DFT results

1. BV2 (space group P-3m1, no. 164): DFT (PBEsol) crystallographic density D_x 5.628 g cm⁻³, avg. NN distance r_NN 2.086 Å, unit-cell parameter a 2.909 Å, c 4.537 Å, average distance from the B site to its 6 nearest neighbors 2.086 Å
2. In2BAsSb2 (space group I-4m2, no. 119): DFT (r2SCAN) crystallographic density D_x 5.751 g cm⁻³, avg. NN distance r_NN 2.517 Å, unit-cell parameter a 4.165 Å, c 18.60 Å, average distance from the B site to its 4 nearest neighbors 2.418 Å
3. CsCl-type MgY, +2.4% uniaxial deformation along [110]: DFT (PBEsol) crystallographic density D_x 3.502 g cm⁻³, avg. NN distance r_NN 3.250 Å, minimum first-shell distance around Mg 3.250 Å, first-shell Mg bond distance (max.) 3.286 Å, average Poisson strain -0.604 %
4. HfNbGe2 (space group P4/mmm, no. 123): DFT (PBEsol) crystallographic density D_x 9.396 g cm⁻³, avg. NN distance r_NN 2.639 Å, unit-cell parameter a 3.735 Å, c 5.278 Å, average distance from the Ge site to its 6 nearest neighbors 2.640 Å
5. In4Sb3N (space group P-43m, no. 215): DFT (PBEsol) crystallographic density D_x 6.050 g cm⁻³, avg. NN distance r_NN 2.461 Å, unit-cell parameter a 6.128 Å, avg. distance from Sb to its 4 NNs 2.815 Å, avg. distance from N to its 4 NNs 2.249 Å
6. Ca2ZnAs2 (space group I4/mmm, no. 139): DFT (r2SCAN) crystallographic density D_x 3.484 g cm⁻³, avg. NN distance r_NN 2.547 Å, unit-cell parameter a 4.266 Å, c 15.47 Å, average distance from the As site to the atoms in its nearest-neighbour shell 2.276 Å
7. WTe2 (space group R3m): rev-vdW-DF2 crystallographic density D_x 9.406 g cm⁻³, avg. NN distance r_NN 2.743 Å, unit-cell parameter a 3.555 Å, c 21.24 Å, average distance from the Te site to its 3 nearest neighbors 2.743 Å [experiment: WTe2 (Pmn21): density 9.43 g/cm³]
8. wurtzite BeTe: DFT (PBEsol) crystallographic density D_x 5.135 g cm⁻³, avg. NN distance r_NN 2.427 Å, unit-cell parameter a 3.953 Å, c 6.528 Å, average distance from the Te site to its 4 nearest neighbors 2.430 Å [experiment: BeTe (F-43m): density 5.09 g/cm³]
9. SnZnS2 (space group P-4m2, no. 115): DFT (r2SCAN) crystallographic density D_x 4.023 g cm⁻³, avg. NN distance r_NN 2.470 Å, unit-cell parameter a 3.989 Å, c 6.439 Å, average distance from the Sn site to its 4 nearest neighbors 2.792 Å
10. c-BN, -2.4% uniaxial deformation along [110]: DFT (PBEsol) crystallographic density D_x 3.587 g cm⁻³, avg. NN distance r_NN 1.541 Å, minimum first-shell distance around B 1.541 Å, first-shell B bond distance (max.) 1.562 Å, average Poisson strain 0.266 % [experiment: unstrained BN (cubic, F-43m): density 3.47 g/cm³ (298 K)]
11. B1 PbTe, +0.75% equibiaxial strain in (001): DFT (PBEsol) crystallographic density D_x 8.197 g cm⁻³, avg. NN distance r_NN 3.220 Å, minimum first-shell distance around Te 3.220 Å, first-shell Te bond distance (max.) 3.245 Å, lattice strain Δd/d_0 of the (001) planes -0.047 % [experiment: unstrained PbTe (Fm-3m): density 8.16 g/cm³ (300 K)]
12. ordered Cs0.75Rb0.25H (space group Pm-3m, no. 221): DFT (PBEsol) crystallographic density D_x 3.408 g cm⁻³, avg. NN distance r_NN 3.098 Å, unit-cell parameter a 6.196 Å, avg. distance from Cs to its 6 NNs 3.098 Å, avg. distance from Rb to its 6 NNs 3.098 Å